{"formula": "the reaction Ru(CH3)Cp(CO)2* → Ru(CH3)(CO)2* + (Cp)* on Ru(0001) precovered with 7.5 NH per nm²", "case": "1.59 nm² cell", "xc": "r²SCAN+rVV10//rev-vdW-DF2", "remark": "the same calculation in rev-vdW-DF2 missed its lab check on clean surfaces' barriers; the layer has a lower arrangement that the search missed; DFT didn't follow the whole path; an earlier saddle may be higher; the clean surface's value is doubtful; it binds differently on the clean surface", "TS energy shift, covered minus clean surface, gas-referenced [eV]": 1.57}
{"formula": "decomposition of surface-bound SiCl4 to surface-bound SiCl3 and Cl on Si-terminated Mo3Si(110) bearing an Cl precoverage of 4.4 per nm²", "case": "slab cell with a surface area of 1.35 nm²", "xc": "r²SCAN+rVV10//rev-vdW-DF2", "remark": "the same calculation in rev-vdW-DF2 missed its lab check on clean surfaces' barriers; DFT didn't follow the whole path; it binds differently on the clean surface; the clean surface's value is doubtful", "TS energy shift, covered minus clean surface, gas-referenced [eV]": -0.15}
{"formula": "the reaction Ni(CH2CHCH2)(Cp)* → Ni(CH2CCH2)(Cp)* + H* on Ni-terminated δ-Ni2Si(100) (axes b < a < c) precovered with 5.7 CH3 per nm²", "case": "1.05 nm² cell", "xc": "optB88-vdW//rev-vdW-DF2", "remark": "the same calculation in rev-vdW-DF2 missed its lab check on clean surfaces' barriers; the layer rearranges into a higher form than its reference, and a lower one may exist; it binds differently on the clean surface", "TS energy shift, covered minus clean surface, gas-referenced [eV]": 1.44}
{"formula": "the reaction BH3* → BH2* + H* on Ir(111) precovered with 1.9 acac per nm²", "case": "1.61 nm² cell, acac: acetylacetonate", "xc": "RPBE//rev-vdW-DF2", "remark": "the saddle is mainly another motion than the bond's breaking; the clean surface's cell may differ in width; the clean surface's value is doubtful; further bonds break past the saddle; the top lies below the separated reactants or products", "TS energy shift, covered minus clean surface, gas-referenced [eV]": 0.11}
{"formula": "H2O2* → OOH* + H* on Mo(110) already carrying 10.7 × 10¹⁴ O adatoms/cm²", "case": "slab cell with a surface area of 1.12 nm²", "xc": "rev-vdW-DF2", "remark": "this method missed its lab check on clean surfaces' barriers; the layer has a lower arrangement that the search missed; only an estimate, as no saddle converged; the clean surface's value is doubtful", "TS energy shift, covered minus clean surface, gas-referenced [eV]": 0.78}
{"formula": "dissociation of adsorbed HCOOH into adsorbed HCOO and H on the Rh(211) surface precovered with 1.7 MeCp ligands per nm²", "case": "slab cell with a surface area of 1.78 nm²", "xc": "r²SCAN+rVV10//rev-vdW-DF2", "remark": "the same calculation in rev-vdW-DF2 missed its lab check on clean surfaces' barriers; the layer has a lower arrangement that the search missed; the slab's lower magnetic state isn't used; the clean surface's cell may differ in width", "TS energy shift, covered minus clean surface, gas-referenced [eV]": -0.09}
{"formula": "reaction Ti(N(CH3)2)3(Cp)* → Ti(N(CH3)2)3* + (Cp)* on Si-terminated C54-TiSi2(111) precovered with 7.7 CH3 per nm²", "case": "slab cell with a surface area of 1.82 nm²", "xc": "rev-vdW-DF2", "remark": "this method missed its lab check on clean surfaces' barriers; the surface itself rearranges; only an estimate, as no saddle converged; it binds differently on the clean surface", "TS energy shift, covered minus clean surface, gas-referenced [eV]": 1.58}
{"formula": "reaction Ru(Me-amd)2(CO)2* → Ru(Me-amd)(CO)2* + Me-amd* on Al-terminated RuAl(100) precovered with 14.9 Al per nm²", "case": "1.61 nm² cell, Me-amd: N,N'-dimethylacetamidinate", "xc": "optB88-vdW//rev-vdW-DF2", "remark": "the same calculation in rev-vdW-DF2 missed its lab check on clean surfaces' barriers; the surface itself rearranges; the layer is metastable; the clean surface was searched harder than the layer; DFT didn't follow the whole path; it binds differently on the clean surface; the clean surface's value is doubtful", "TS energy shift, covered minus clean surface, gas-referenced [eV]": -0.47}
{"formula": "the reaction Cu(Me-amd)* → Cu(CH3NC(CH3)NCH2)* + H* on Al-terminated θ-CuAl2(001) precovered with 21.9 Cu per nm²", "case": "1.46 nm² cell, Me-amd: N,N'-dimethylacetamidinate", "xc": "optB88-vdW//rev-vdW-DF2", "remark": "the same calculation in rev-vdW-DF2 missed its lab check on clean surfaces' barriers; the layer has a lower arrangement that the search missed; the surface itself rearranges; counts from the reactant's rearranged layer; the top may be too high, as its layer is in a higher form than the reactant's; the layer is metastable; the clean surface was searched harder than the layer; the clean surface's value is doubtful", "TS energy shift, covered minus clean surface, gas-referenced [eV]": 0.88}
{"formula": "MoO2Br2_ads + H_ads → MoO2Br_ads + HBr_ads on the Si-terminated tetragonal MoSi2(112) surface pre-covered by 7.3 hydrogen atoms per square nanometre", "case": "slab cell with a surface area of 1.24 nm²", "xc": "rev-vdW-DF2", "remark": "this method missed its lab check on clean surfaces' barriers; the surface itself rearranges; the layer rearranges into a higher form than its reference, and a lower one may exist; the clean surface's value is doubtful", "TS energy shift, covered minus clean surface, gas-referenced [eV]": 0.52}
{"formula": "reaction Si2H6* → 2 SiH3* on Si-terminated CoSi2(111) precovered with 2.7 (Cp) per nm²", "case": "slab cell with a surface area of 1.49 nm²", "xc": "optB88-vdW//rev-vdW-DF2", "remark": "the same calculation in rev-vdW-DF2 missed its lab check on clean surfaces' barriers; the barrier may be far too high, as the path may not begin at the reactant's lowest pose; the layer rearranges into a higher form than its reference, and a lower one may exist; the search may have missed a lower arrangement of the layer; the clean surface's cell may differ in width", "TS energy shift, covered minus clean surface, gas-referenced [eV]": 0.40}
{"formula": "reaction Si2H6* → 2 SiH3* on Ni/Si-terminated NiSi(111) precovered with 1.9 dmap per nm²", "case": "1.54 nm² cell, dmap: 1-dimethylamino-2-propoxide", "xc": "rev-vdW-DF2", "remark": "this method missed its lab check on clean surfaces' barriers; the layer has a lower arrangement that the search missed; the clean surface's cell may differ in width", "TS energy shift, covered minus clean surface, gas-referenced [eV]": -0.03}